Simulation summary

We ran r2SCAN+U on V3MoO6 (R3) and found that its calculated lowest direct bandgap is 0.84 eV.
When YInSe2 (R-3m) is calculated with evGW0 from r2SCAN, the minimum direct band gap (evGW0) is 2.65 eV.